DFT results

CoPtPd2Si5 [P3m1], -1.5% uniaxial strain along [0001] by DFT-PBEsol -> density of states within about 0.2 eV of the Fermi level 0.411 states/eV per atom, energy relative to the unstrained cell 1.025 meV/atom, uniaxial stress, positive in tension -1.415 GPa
MnCu3Al2 [Cmmm], at 8 GPa by TASK -> density of states within about 0.2 eV of the Fermi level 0.383 states/eV per atom, spin polarisation near the Fermi level -35.78 %, largest spin moment on one atom 3.693 μB
AgCu5P [P4/mmm], -1.2% biaxial strain in the (100) plane by DFT-PBEsol -> density of states within about 0.2 eV of the Fermi level 0.329 states/eV per atom, energy relative to the unstrained cell 2.306 meV/atom, mean in-plane stress, positive in tension -2.363 GPa
NbW2Mo4 [C2/m] by r2SCAN+rVV10 -> density of states within about 0.2 eV of the Fermi level 0.449 states/eV per atom
VPdAu [Pmmm], -2% uniaxial strain along [001] by DFT-r2SCAN -> density of states within about 0.2 eV of the Fermi level 0.693 states/eV per atom, energy relative to the unstrained cell 4.179 meV/atom, uniaxial stress, positive in tension -4.498 GPa
Ti6In2N [P-3m1], at 1.5 GPa by r2SCAN+SOC -> density of states within about 0.2 eV of the Fermi level 1.065 states/eV per atom
CeZnIn [P63/mmc], +1.5% biaxial strain in the (11-20) plane by DFT-r2SCAN (remark: doubtful: it relaxed to a cell whose proportions differ from the given one's by over 8%) -> density of states within about 0.2 eV of the Fermi level 2.519 states/eV per atom, spin polarisation near the Fermi level 82.45 %, largest spin moment on one atom 0.830 μB, energy relative to the unstrained cell 3.495 meV/atom, mean in-plane stress, positive in tension 1.758 GPa
CoGe2 [C2/m] by HISS -> density of states within about 0.2 eV of the Fermi level 0.317 states/eV per atom